DFT results

| formula | space group | case | functional | remark | result | observed |
|---|---|---|---|---|---|---|
| NiCuP6 | Pn-3 | (110) surface | r2SCAN | on the first side of (110), S next to Ni, H to P | H<sub>2</sub>S dissociation barrier relative to the adsorbed molecule at the r2SCAN level 0.19 eV; r2SCAN transition-state energy for H<sub>2</sub>S dissociation -0.42 eV | - |
| Ta2VC3 | P-3m1 | - | r2SCAN | - | mass density 11.85 g cm⁻³; ΔE vs. competing phases 48 meV per atom; E<sub>coh</sub> per atom 7.85 eV/atom; electronic density of states at the Fermi level N(E<sub>F</sub>) 0.31 per eV per atom | - |
| Mg<sub>2</sub>Zn<sub>7</sub>InSbTeO<sub>16</sub> | C222<sub>1</sub> | - | HSE06 | - | cell volume per atom 11.4 Å³/atom | - |
| ThCr2Si2-type BaPd2As2 | I4/mmm | - | r2SCAN | - | cell volume per atom 21.3 Å³/atom | - |
| orthorhombic tungsten hemicarbide | - | - | r2SCAN | - | E<sub>form</sub> -0.01 eV/atom | W2C (hexagonal): formation enthalpy -26.4 kJ/mol (298 K) |
| La6Rh5 | P-31m | - | LDA | - | K<sub>0</sub> 80 GPa | - |
| Ba<sub>4</sub>Pt<sub>2</sub>HfTiO<sub>12</sub> | R3m | - | r2SCAN+rVV10 | - | magnetic moment per atom 0.00 μ_B/atom | - |
| orthorhombic BaF2 | Pnma | - | TDDFT on the F centre (PBE0, in an embedded cluster) | - | mean F-band absorption energy E<sub>abs</sub> from time-dependent DFT 3.20 eV; TDDFT transition energy of the lowest F-center sub-band 3.13 eV; F-centre absorption band splitting by time-dependent density functional theory 0.20 eV | - |
| NaLiS | Pnma | (100) slab | r2SCAN | - | surface formation energy 0.49 J/m2 | - |
| Ni<sub>3</sub>Cu<sub>2</sub> | R-3m | - | r2SCAN | - | cell volume per atom 10.8 Å³/atom | - |
| Ba<sub>2</sub>Y<sub>3</sub>Te<sub>6</sub> | C2/m | (010) slab | r2SCAN+rVV10 | - | surface formation energy 0.61 J/m2 | - |
| KAgMgSnO<sub>4</sub> | P2<sub>1</sub>/c | silver-site palladium | the study of a defect (r2SCAN+rVV10, against HSE06's band edges) | - | E<sub>f</sub>(defect) at E<sub>F</sub> = (E<sub>V</sub> + E<sub>C</sub>)/2 for the most favorable chemical potentials 1.95 eV | - |
| LiZnSnSbO<sub>6</sub> | R3 | - | r2SCAN+rVV10 | - | cell volume per atom 10.7 Å³/atom | - |
| RbRu<sub>2</sub>O<sub>6</sub> | Fd-3m | - | r2SCAN | - | cell volume per atom 14.2 Å³/atom | - |
| CaNi9Rh3Ge2As5 | Pm | - | r2SCAN | - | magnetic moment per atom 0.00 μ_B/atom | - |
| Ge<sub>6</sub>Si<sub>6</sub>PoS<sub>23</sub> | P1 | - | r2SCANh | - | cell volume per atom 23.9 Å³/atom | - |